First-principles data

1. SiO2, recoil event initiated on the silicon sublattice, alpha-quartz lattice, 180-atom simulation box at 0 K, [0.5 0.5 -1 -0.51] recoil from a site 4-fold coordinated by O, 36° off head-on with a bonded neighbor, O atom 3.4 Å along and 0.7 Å off the launch line: r2SCAN molecular dynamics maximum excursion d_max of the primary knock-on atom (PKA) following a recoil of 11.9 eV 0.89 Å, maximum excursion d_max of the primary knock-on atom (PKA) following a recoil of 17.2 eV 1.27 Å, maximum excursion d_max of the primary knock-on atom (PKA) following a recoil of 20.6 eV 1.65 Å, maximum excursion d_max of the primary knock-on atom (PKA) following a recoil of 24.8 eV 2.11 Å, maximum excursion d_max of the primary knock-on atom (PKA) following a recoil of 29.7 eV 2.43 Å, maximum excursion d_max of the primary knock-on atom (PKA) following a recoil of 35.7 eV 3.07 Å
2. aqueous conversion of [Mn(C3H4N2)(OH)(H2O)4]⁺ (distorted octahedral, sextet, ligand bound by 1 ring N, protonated at ring N) to [Mn(C3H3N2)(H2O)5]⁺ (octahedral, sextet, ligand bound by 1 ring N), balanced by liquid water; ligand, in any protonation state: imidazole: PBE0-D3(BJ)/SMD//B3LYP-D4 with no outer waters (remark: not checked against measurements) change in standard Gibbs free energy at 25 °C -0.5 kJ/mol
3. normally bonded Si-Si pair close to the interface in SiO2-on-Si(001) model 3, 1.6 Å into the Si from interface 1, total charge 0, reaction: Si-Si + HF → Si-F + H-Si: HISS (remark: one path at one site in one model; an end point may not be fully relaxed; not checked against measurements) EIS − E(site⁰) − E(HF, gas) -0.02 eV, ETS relative to neutral site + HF(g) 2.00 eV, final-state energy, EFS, with the bare neutral site and HF in the gas phase as the energy zero -0.24 eV
4. SnF4(001), reaction Sn* + F* + SiH4(g) → SnH* + SiH3F(g) at a top Sn atom (originally bonded to 6 F), A = 1.65 nm² per surface cell: RPBE//r2SCAN+rVV10 (remark: not checked against measurements; a state may be metastable) reaction energy for uptake of the ligand -0.93 eV
5. aqueous half-reaction [Ru(NH3)(H2O)5]³⁺ + e⁻ ⇌ [Ru(NH3)(H2O)5]²⁺: ωB97M-V/C-PCM//B3LYP-D4 with no outer waters and a literature proton hydration energy (remark: the same calculation in ωB97M-V/SMD missed its lab check) standard-state reduction potential referenced to SHE 1.55 V
6. aqueous reaction with reactants HF and SiH2F2 and products SiHF3 and H2, 1 M undissociated species in pure water, implicit solvent only: PBE0-D3(BJ)/SMD//B3LYP-D4 (remark: checked against only a few measurements; the continuum hydrates HF too weakly) ΔrG(25 °C) -109.4 kJ/mol
7. Cl-loss channel forming HfCl2(OCH2CF3)⁻ in DEA to gaseous HfCl3(OCH2CF3): B2GP-PLYP-D3(BJ)//ωB97X-D3(BJ) (remark: not checked against measurements) thermochemical threshold Eth(0 K) 4.10 eV
8. β-Si3N4(0001) with 6.0 NH2 and 6.0 NH per nm², etch step (*N)2(*NH)SiF + COF2(g) → (*N)2SiF2 + *NH(COF) (COF2 breaking the Si-N back bond (to *NH)), 1.50 nm² cell: transition-state theory on rev-vdW-DF2//r2SCAN+rVV10 (remark: r2SCAN+rVV10 missed its lab check on barriers) log10 of the reaction rate per free site (s⁻¹) from the gas at 1 Torr and 25 °C -37.7, log10 of the reaction rate per free site (s⁻¹) from the gas at 1 Torr and 250 °C -21.6, log10 of the reaction rate per free site (s⁻¹) from the gas at 1 Torr and 600 °C -12.9, common logarithm of the elementary-step rate constant in s⁻¹ at 25 °C, referenced to the adsorbed state -31.1, common logarithm of the elementary-step rate constant in s⁻¹ at 250 °C, referenced to the adsorbed state -13.4, common logarithm of the elementary-step rate constant in s⁻¹ at 600 °C, referenced to the adsorbed state -4.0
9. O vacancy holding two H in amorphous In-Ga-Zn oxide (In:Ga:Zn = 4:2:3), mean of the values at the individual sites: DD-PBE0 (remark: a learned potential made the glass; not checked against measurements) trap depth Ec − Et (2+/0) -0.44 eV, CTL (+2/0) depth from the CBM, including any downhill hop at each charge -0.39 eV
10. reaction SiF3CH3* → CH3* + SiF3* on Si-terminated PtSi(011) (axes b < a < c): r2SCAN+rVV10//rev-vdW-DF2 (remark: not checked against measurements) reaction energy with each species adsorbed separately -1.34 eV
11. the reaction Al(EtCp)I* → AlI* + (EtCp)* on Al/Co-terminated CoAl(110): harmonic transition-state theory on r2SCAN+rVV10//rev-vdW-DF2 (remark: the same calculation in rev-vdW-DF2 missed its lab check on barriers; the energy of spin polarization is rev-vdW-DF2's; the slab's lower magnetic state isn't used) decadic logarithm of the forward rate coefficient in s⁻¹ at 200 °C 6.7, decadic logarithm of the forward rate coefficient in s⁻¹ at 300 °C 7.8, decadic logarithm of the forward rate coefficient in s⁻¹ at 400 °C 8.6, log10 of the reverse rate constant in s⁻¹ at 300 °C, per site at unit coverages 8.9
12. bare Ru(0001), ordered monolayer of the thiol C12H23F3S (R-SH → RS* + ½ H2, R = 12,12,12-trifluorododecyl), 4.54 molecules per nm², 2 per cell: rev-vdW-DF2 (remark: this kind of calculation missed its lab check) monolayer thickness d between the uppermost atoms of the uncoated substrate and of the molecules, neglecting H 14.9 Å
13. hexagonal GaN, Co_Ga defect, charge-state-specific ground-state geometry: HSE06 hybrid DFT (remark: not checked against measurements) ΔV_rel (q = -1, EF = EV) 2.0 Å³, Ω_rel for q = -1 with EF at the conduction-band minimum -4.1 Å³, rate of change of the formation energy with equibiaxial tensile strain in (001), charge -1, Fermi level at the top of the valence band -16 meV/%, strain coefficient of the formation energy for uniaxial stress along [100], tension positive, charge state q = -1, EF = VBM -5 meV/%
14. polar orthorhombic (Pca21) ZrO2 with Y on 12.5% of the cation sites and compensating vacancies on 3.12% of the O sites, (111) film at +2% biaxial strain, one quasi-random Zr28Y4O62 cell, single domain, axis 1 the long one and 3 along the polarization as counted from fluorite: r2SCAN meta-GGA (remark: not checked against measurements; the polar phase is strongly distorted; a more distorted form of the stress-free polar phase is lower) stiffness matrix element C44 54 GPa, stiffness matrix element C55 26 GPa, stiffness matrix element C66 69 GPa
15. gaseous MoO2FCl, name: chlorofluorodioxomolybdenum: CCSD(T)//ωB97X-D3(BJ) (remark: not checked against measurements) vertical ionization energy 12.38 eV, adiabatic ionization energy (AIE) 12.01 eV, vertical electron affinity EA_v 1.39 eV, EA (adiabatic) 2.30 eV, vertical detachment energy (VDE) of the anion 2.81 eV
16. gas-phase dissociation PH2(OiPr)⁺ → PH(OiPr)⁺ + H: ωB97M-V//ωB97X-D3(BJ) (remark: not checked against measurements) energy change on dissociation at 0 K 2.14 eV
17. a Ga dangling bond (backed by three N) near the interface of Al2O3 on Al0.25Ga0.75N(0001), 0.9 Å into the Al0.25Ga0.75N from interface 1, the Ga face, (0001), of Al0.25Ga0.75N against Al2O3, total charge 0, reaction: Ga• + HF → Ga-F + H: HSE06 hybrid DFT (remark: one path at one site in one model; the released atom ends up bonded, not free; the reactants have a lower arrangement; not checked against measurements) energy barrier from the initial state to the transition state 0.87 eV, reaction energy, ΔE 0.28 eV
18. gas-phase reaction Mo(NEtMe)5 → Mo(NHMe)(NEtMe)4 + C2H4: transition-state theory on ωB97M-V//PBE0-D3(BJ) (remark: not checked against measurements) common logarithm of the unimolecular rate coefficient in the high-pressure limit (s⁻¹), 200 °C -17.7, common logarithm of the unimolecular rate coefficient in the high-pressure limit (s⁻¹), 300 °C -12.4, common logarithm of the unimolecular rate coefficient in the high-pressure limit (s⁻¹), 400 °C -8.6
19. amorphous HfO2/amorphous InGa3Zn2O8 heterostructure, Ga atom (bonded to 4 O at 1.83 to 1.95 Å; 2.5 Å from the defect's centre; 5.1 Å into the amorphous InGa3Zn2O8 from the interface) at an O vacancy (charge 0; 4.1 Å into the amorphous InGa3Zn2O8 from the interface) in a stack: PBEsol ΔSCF on HSE06 geometries (remark: atoms' shifts narrowly missed their lab check; one small model of the interface; includes a wider rearrangement of the stack) ΔEB(Ga 2p) referenced to the average line position inside the a-InGa3Zn2O8 layer without the defect 0.24 eV, ΔE_init(Ga 2p) relative to the mean binding energy inside defect-free a-InGa3Zn2O8 0.41 eV, final-state contribution to the Ga 2p core-level shift relative to the mean line inside defect-free amorphous InGa3Zn2O8 -0.17 eV
20. cubic Si in Fd-3m, interstitial silver atom at a 30° Shockley partial dislocation, Burgers vector 1/6⟨112⟩, line along ⟨110⟩, glide plane (111), core structure: glide set, with its core atoms paired along the line, one defect per 15.4 Å of line: HSE06 on r2SCAN geometries (remark: the same calculation in r2SCAN missed its lab check) binding energy to the dislocation (positive = attractive) at a Fermi level 0.16 eV above the VBM 1.33 eV, binding energy to the dislocation (positive = attractive) at a Fermi level 1.11 eV above the VBM 1.51 eV
21. vacant Si site on the Rh/Si-terminated (101) facet of RhSi (structure type MnP), most stable of the surface-atom displacements tried in the original surface cell: PBEsol + transition-state theory with r2SCAN vibrations (remark: the same calculation in r2SCAN missed its lab check on pure metals' adatoms) log10 D_defect (cm²/s) at 300 °C, ∥ [010] -7.4, log10(δD_s / cm³ s⁻¹) at 100 °C along [010], stoichiometric crystal -31.6, log10(δD_s / cm³ s⁻¹) at 300 °C along [010], stoichiometric crystal -24.3, log10(δD_s / cm³ s⁻¹) at 400 °C along [010], stoichiometric crystal -22.3
22. dissociation of adsorbed BF2 into adsorbed BF and F on Mo(110): RPBE//rev-vdW-DF2 (remark: not checked against measurements) reaction energy with each species adsorbed separately -0.43 eV
23. amorphous indium gallium zinc oxide with an atomic ratio of In:Ga:Zn = 1:3:6, O atom (bonded to 1 Ga and 3 Zn; 3.69 Å from the defect) at an O vacancy holding one H (charge +1; as H on metal; the missing O was bonded to 1 Ga and 2 Zn; nearest metals Ga at 1.8 Å, Zn at 1.9 Å, Zn at 2.3 Å, Zn at 2.6 Å and Ga at 3.3 Å): HSE06 on r2SCAN geometries (remark: such values missed their lab check; a learned potential made the glass; the sign means little, as η is near 1) ¹⁷O NMR quadrupolar coupling parameter C_Q 2.02 MHz
24. the reaction Mo(NH2)* → Mo(NH)* + H* on Mo/N-terminated β-Mo2N(001): harmonic transition-state theory on rev-vdW-DF2 (remark: this method missed its lab check on barriers) decadic logarithm of the forward rate coefficient in s⁻¹ at 200 °C 1.9, decadic logarithm of the forward rate coefficient in s⁻¹ at 300 °C 4.0, decadic logarithm of the forward rate coefficient in s⁻¹ at 400 °C 5.4